Calculated properties

| compound | symmetry | theory | result |
|---|---|---|---|
| V4MoMn | P4/mmm, tetragonal | r2SCAN meta-GGA | average volume per atom 13.4 Å3/atom |
| SrZn2As2 | P-3m1, trigonal | r2SCAN+rVV10 | elongation of the Wulff polyhedron 1.053; Wulff shape flatness 1; surface area fraction of the dominant form on the equilibrium crystal shape 87 %; weighted surface energy of the Wulff shape 0.58 J m-2; energy of formation for a particle 5 nanometres in size -0.698 eV/atom; ECS sphericity 0.84 |